Computed values

| crystal | case | functional | remark | lower bound of log10 of the NiAl(110)-to-SiOCH uptake-rate ratio at 150 °C | log10 of the NiAl(110)/SiOCH uptake rate ratio, upper limit, at 150 °C |
|---|---|---|---|---|---|
| bare NiAl(110) versus methylated amorphous SiO2 (a model of SiOCH), with 2.8 Si-CH3 and 1.4 OH per nm² | initial uptake of bis(ethylcyclopentadienyl)ruthenium with no inhibitor, precursor pressure of 10 Pa | transition-state theory on optB88-vdW//r²SCAN+rVV10 (no better than guessing on published processes) | r2SCAN+rVV10 missed its lab check on sticking probabilities; first steps on ideal surfaces, not a film's selectivity; one patch of a glass that a learned potential made; the limits are for a further step that takes 1 s or no time; the slab may have a lower form; this approach missed its lab check on selectivity; uptake on NiAl(110) may be too high; uptake on SiOCH may be too high | 11.5 | 15.2 |